[GGA-PBEsol] PdAu₂Al₆ (Immm): V/N = 17.7 Å³ per atom
[GGA-PBEsol] VMoRu (P4/nmm): V/N = 13.9 Å³ per atom
[PET-MAD-S 1.6 (machine-learned potential)] Sc₂Hf₂Ir₃ (C2/m): V/N = 19.0 Å³ per atom
[MACE-MPA-0 (machine-learned potential)] TiV₄Pt₅ (P4/mmm): V/N = 14.5 Å³ per atom
[GGA-PBEsol] Na₂CdSnS₄ (I-4): V/N = 26.3 Å³ per atom
[r²SCAN] MnFe₃Te₄ (P-43m) (remark: not the ground state; doubtful): V/N = 26.3 Å³ per atom
[HSE] MgZn₂Se₂S (Cm): V/N = 23.0 Å³ per atom
[r²SCAN] Pd₃Cd₄ (Immm): V/N = 17.6 Å³ per atom
[GGA-PBEsol] Ba₂UCoO₆ (Fm-3m): V/N = 14.1 Å³ per atom
[optPBE-vdW] SmPdZn (P-62m): V/N = 21.5 Å³ per atom
[r²SCAN] Hf₃Co₂Si₂Ge (Cmc2₁): V/N = 15.2 Å³ per atom
[MACE-MPA-0 (machine-learned potential)] ordered Fe₂CoSi₀.₂₅Ge₀.₇₅ (P-43m): V/N = 11.7 Å³ per atom
[PET-OMAD-S (machine-learned potential)] In2AlGa5P6Sb2 (Pm): V/N = 23.5 Å³ per atom
[r²SCAN] Pb₄S₇O (R3): V/N = 25.8 Å³ per atom
[optPBE-vdW] CrMnSe₄ (P2/m): V/N = 21.2 Å³ per atom
[GGA-PBEsol] BaCu₂P₄ (Fddd): V/N = 19.8 Å³ per atom
[MACE-MPA-0 (machine-learned potential)] Cd₂HgO₃ (R-3m): V/N = 15.8 Å³ per atom
[r²SCAN] Al3BNAs3 (P1): V/N = 17.3 Å³ per atom
[r²SCAN] BaZn₂Al₅ (Immm): V/N = 20.0 Å³ per atom
[HSE03] ordered CaRhSi₀.₅Ge₀.₅N (P2₁/m): V/N = 16.1 Å³ per atom
[HISS] ZnPbSe₂ (P4/mmm): V/N = 24.3 Å³ per atom
[rev-vdW-DF2] AlGa3Te2Se2 (P1): V/N = 27.9 Å³ per atom
[r²SCAN] Sr₂Bi₂NiTe₂O₁₂ (R-3): V/N = 12.8 Å³ per atom
[r2SCAN+D3(BJ)] Hf3TiS3Se5 (Pm): V/N = 23.4 Å³ per atom